First-principles data

| compound | space group | theory | result |
|---|---|---|---|
| Zr4Sb2AsP | P-3m1 | r²SCAN | electrons per atom (filled shells, As 4s) 1.5; band centre from the Fermi level (filled shells, As 4s) -11.98 eV; electrons per atom (filled shells, As 4p) 3.7; band centre from the Fermi level (filled shells, As 4p) -4.06 eV; electrons per atom (filled shells, P 3p) 3.7; band centre from the Fermi level (filled shells, P 3p) -4.07 eV |
| LiSrIrH₆ | F4̄3m, no. 216 | r²SCAN | electrons per atom (filled shells, Ir 5d) 8.2; band centre from the valence band top (filled shells, Ir 5d) -1.02 eV; electrons per atom (filled shells, H 1s) 1.3; band centre from the valence band top (filled shells, H 1s) -2.07 eV |
| FeIr₆Ga₅ | Immm, no. 71 | r²SCAN | electrons per atom (filled shells, Fe 3d) 6.4; band centre from the Fermi level (filled shells, Fe 3d) -4.32 eV; electrons per atom (filled shells, Ir 5d) 8.1; band centre from the Fermi level (filled shells, Ir 5d) -3.83 eV; electrons per atom (filled shells, Ga 4s) 1.0; band centre from the Fermi level (filled shells, Ga 4s) -8.95 eV |
| In₂TiF₈ | C2/m, no. 12 | r2SCAN+U+rVV10 | electrons per atom (filled shells, In 5s) 0.9; band centre from the valence band top (filled shells, In 5s) -3.70 eV; electrons per atom (filled shells, In 5p) 0.7; band centre from the valence band top (filled shells, In 5p) -3.77 eV; electrons per atom (filled shells, Ti 3d) 1.7; band centre from the valence band top (filled shells, Ti 3d) -5.11 eV |
| YRuSb2 | P4/nmm | r²SCAN | electrons per atom (filled shells, Y 4d) 2.1; band centre from the Fermi level (filled shells, Y 4d) -2.81 eV; electrons per atom (filled shells, Ru 4d) 7.6; band centre from the Fermi level (filled shells, Ru 4d) -2.30 eV; electrons per atom (filled shells, Sb 5s) 1.6; band centre from the Fermi level (filled shells, Sb 5s) -9.73 eV |
| FrK₂Ag₃Bi₂ | R3̄m, no. 166 | r2SCAN+rVV10 | electrons per atom (filled shells, Bi 6p) 4.3; band centre from the valence band top (filled shells, Bi 6p) -1.12 eV |
| AcNiTcO₆ | P312, no. 149 | r2SCAN+U | electrons per atom (filled shells, Ni 3d) 8.2; band centre from the valence band top (filled shells, Ni 3d) -2.63 eV; electrons per atom (filled shells, Ac 6d) 0.9; band centre from the valence band top (filled shells, Ac 6d) -3.65 eV; electrons per atom (filled shells, Ac 5f) 0.4; band centre from the valence band top (filled shells, Ac 5f) -2.95 eV |
| Ca₃AgGa₃Ge₂ | P6̄2m, no. 189 | r²SCAN | electrons per atom (filled shells, Ge 4s) 1.5; band centre from the Fermi level (filled shells, Ge 4s) -8.38 eV; electrons per atom (filled shells, Ge 4p) 3.5; band centre from the Fermi level (filled shells, Ge 4p) -2.29 eV |
| U₃O₇F | Amm2, no. 38 | r2SCAN+U | electrons per atom (filled shells, F 2p) 5.5; band centre from the valence band top (filled shells, F 2p) -4.78 eV |
| TlGdS₂ | R3̄m, no. 166 | r2SCAN+rVV10 | electrons per atom (filled shells, Tl 6s) 1.9; band centre from the valence band top (filled shells, Tl 6s) -4.49 eV; electrons per atom (filled shells, Tl 6p) 0.9; electrons per atom (filled shells, Gd 5d) 1.8; electrons per atom (filled shells, Gd 4f) 7.1; band centre from the valence band top (filled shells, Gd 4f) -4.73 eV |
| BaEuFe2O5 | P4/mmm | r2SCAN+U | electrons per atom (filled shells, Ba 5p) 5.9; band centre from the Fermi level (filled shells, Ba 5p) -12.99 eV; electrons per atom (filled shells, Eu 5d) 1.1; band centre from the Fermi level (filled shells, Eu 5d) -4.62 eV; electrons per atom (filled shells, Eu 4f) 6.5; band centre from the Fermi level (filled shells, Eu 4f) -0.92 eV |
| MnFe(BO₃)₂ | P1̄, no. 2 | r2SCAN+U | electrons per atom (filled shells, O 2p) 5.0; band centre from the valence band top (filled shells, O 2p) -4.03 eV |
| CoScO₃ | Pnma, no. 62 | r2SCAN+U | electrons per atom (filled shells, Co 3d) 7.2; band centre from the valence band top (filled shells, Co 3d) -2.31 eV; electrons per atom (filled shells, Sc 3d) 1.2; band centre from the valence band top (filled shells, Sc 3d) -3.24 eV; electrons per atom (filled shells, O 2p) 5.0; band centre from the valence band top (filled shells, O 2p) -3.05 eV |
| Ni3RhGa4 | I4/mmm | r²SCAN | electrons per atom (filled shells, Ni 3d) 8.9; band centre from the Fermi level (filled shells, Ni 3d) -2.18 eV; electrons per atom (filled shells, Rh 4d) 8.4; band centre from the Fermi level (filled shells, Rh 4d) -3.20 eV; electrons per atom (filled shells, Ga 4s) 1.0; band centre from the Fermi level (filled shells, Ga 4s) -7.98 eV |
| Ca₂PdPt₃Sb₄ | P4̄m2, no. 115 | r²SCAN | electrons per atom (filled shells, Pd 4d) 9.4; band centre from the Fermi level (filled shells, Pd 4d) -3.19 eV; electrons per atom (filled shells, Pt 5d) 9.2; band centre from the Fermi level (filled shells, Pt 5d) -3.70 eV; electrons per atom (filled shells, Sb 5s) 1.7; band centre from the Fermi level (filled shells, Sb 5s) -9.90 eV |
| CsAsP2O8 | P-3 | r²SCAN | electrons per atom (filled shells, Cs 5p) 6.0; band centre from the valence band top (filled shells, Cs 5p) -5.13 eV; electrons per atom (filled shells, As 4s) 0.6; band centre from the valence band top (filled shells, As 4s) -11.61 eV; electrons per atom (filled shells, As 4p) 1.2; band centre from the valence band top (filled shells, As 4p) -7.87 eV |
| TiVWMo | F4̄3m, no. 216 | r²SCAN | electrons per atom (filled shells, Ti 3d) 2.9; band centre from the Fermi level (filled shells, Ti 3d) -1.64 eV; electrons per atom (filled shells, V 3d) 3.9; band centre from the Fermi level (filled shells, V 3d) -1.57 eV; electrons per atom (filled shells, W 5d) 5.0; band centre from the Fermi level (filled shells, W 5d) -2.32 eV |
| Fr6Po2O | P-3m1 | r2SCAN+rVV10 | electrons per atom (filled shells, Po 6p) 5.3; band centre from the valence band top (filled shells, Po 6p) -0.54 eV; electrons per atom (filled shells, O 2p) 5.4; band centre from the valence band top (filled shells, O 2p) -0.30 eV |
| CaLaAuSi₃ | Fmmm, no. 69 | r²SCAN | electrons per atom (filled shells, Si 3p) 3.2; band centre from the Fermi level (filled shells, Si 3p) -3.42 eV |
| K2VBr2F4 | Fmmm | r2SCAN+U | electrons per atom (filled shells, K 3p) 6.0; band centre from the valence band top (filled shells, K 3p) -11.57 eV; electrons per atom (filled shells, V 3d) 2.8; band centre from the valence band top (filled shells, V 3d) -3.45 eV; electrons per atom (filled shells, Br 4p) 5.5; band centre from the valence band top (filled shells, Br 4p) -1.21 eV |
| Y5PtIn2 | Pbam | r²SCAN | electrons per atom (filled shells, Y 4d) 2.0; band centre from the Fermi level (filled shells, Y 4d) -1.73 eV; electrons per atom (filled shells, Pt 5d) 8.9; band centre from the Fermi level (filled shells, Pt 5d) -3.79 eV; electrons per atom (filled shells, In 5s) 1.2; band centre from the Fermi level (filled shells, In 5s) -5.65 eV |
| La2Ru2Ir3B4 | Fmmm | r²SCAN | electrons per atom (filled shells, Ir 5d) 7.8; band centre from the Fermi level (filled shells, Ir 5d) -3.54 eV; electrons per atom (filled shells, B 2p) 2.4; band centre from the Fermi level (filled shells, B 2p) -4.01 eV |
| Ba₃Ir₂O₇ | I4/mmm, no. 139 | r²SCAN | electrons per atom (filled shells, Ba 5p) 5.9; band centre from the Fermi level (filled shells, Ba 5p) -12.08 eV; electrons per atom (filled shells, Ir 5d) 6.7; band centre from the Fermi level (filled shells, Ir 5d) -3.87 eV; electrons per atom (filled shells, O 2p) 5.0; band centre from the Fermi level (filled shells, O 2p) -3.87 eV |
| C₁₀H₁₄F₆N₂O₄V₂ | P1̄, no. 2 | r2SCAN+rVV10 | electrons per atom (filled shells, N 2p) 2.9; band centre from the valence band top (filled shells, N 2p) -7.64 eV; electrons per atom (filled shells, H 1s) 0.5; band centre from the valence band top (filled shells, H 1s) -7.99 eV; electrons per atom (filled shells, V 3d) 3.0; band centre from the valence band top (filled shells, V 3d) -3.61 eV |
| LaNiN₃ | Cmmm, no. 65 | r²SCAN | electrons per atom (filled shells, N 2p) 3.6; band centre from the Fermi level (filled shells, N 2p) -5.03 eV |
| MgGa₂TeS₆ | C2/c, no. 15 | r²SCAN | electrons per atom (filled shells, Ga 4s) 0.9; band centre from the valence band top (filled shells, Ga 4s) -7.82 eV; electrons per atom (filled shells, Ga 4p) 1.7; electrons per atom (filled shells, Te 5s) 1.9; band centre from the valence band top (filled shells, Te 5s) -11.52 eV; electrons per atom (filled shells, Te 5p) 3.0 |
| C₄H₅AgN₂ | P2₁/c, no. 14 | r2SCAN+rVV10 | electrons per atom (filled shells, Ag 4d) 9.7; band centre from the valence band top (filled shells, Ag 4d) -2.68 eV; electrons per atom (filled shells, C 2p) 2.8; band centre from the valence band top (filled shells, C 2p) -5.10 eV; electrons per atom (filled shells, N 2p) 3.7; band centre from the valence band top (filled shells, N 2p) -4.66 eV |
| Ba₂NiAs₂ | C2/m, no. 12 | r2SCAN+rVV10 | electrons per atom (filled shells, Ba 5p) 6.0; band centre from the Fermi level (filled shells, Ba 5p) -13.42 eV; electrons per atom (filled shells, Ni 3d) 9.0; band centre from the Fermi level (filled shells, Ni 3d) -1.40 eV; electrons per atom (filled shells, As 4s) 1.8; band centre from the Fermi level (filled shells, As 4s) -10.17 eV |
| Y₃Rh₂ | I4/mcm, no. 140 | r²SCAN | electrons per atom (filled shells, Y 4d) 1.9; band centre from the Fermi level (filled shells, Y 4d) -2.19 eV; electrons per atom (filled shells, Rh 4d) 8.5; band centre from the Fermi level (filled shells, Rh 4d) -2.50 eV |
| FePd₄Au₃ | P4/mmm, no. 123 | r²SCAN | electrons per atom (filled shells, Fe 3d) 6.4; band centre from the Fermi level (filled shells, Fe 3d) -3.89 eV; electrons per atom (filled shells, Pd 4d) 9.4; band centre from the Fermi level (filled shells, Pd 4d) -2.54 eV; electrons per atom (filled shells, Au 5d) 9.7; band centre from the Fermi level (filled shells, Au 5d) -3.98 eV |
| Sr₂AgBi₂ | C2/m, no. 12 | r2SCAN+rVV10 | electrons per atom (filled shells, Ag 4d) 9.9; band centre from the Fermi level (filled shells, Ag 4d) -4.98 eV; electrons per atom (filled shells, Bi 6s) 1.8; band centre from the Fermi level (filled shells, Bi 6s) -10.92 eV; electrons per atom (filled shells, Bi 6p) 4.4; band centre from the Fermi level (filled shells, Bi 6p) -2.25 eV |
| Rb₂Pa(PO₄)₂ | P3̄, no. 147 | r²SCAN | electrons per atom (filled shells, Rb 4p) 6.0; band centre from the valence band top (filled shells, Rb 4p) -12.16 eV; electrons per atom (filled shells, Pa 6d) 1.4; band centre from the valence band top (filled shells, Pa 6d) -7.12 eV; electrons per atom (filled shells, Pa 5f) 1.8; band centre from the valence band top (filled shells, Pa 5f) -2.16 eV |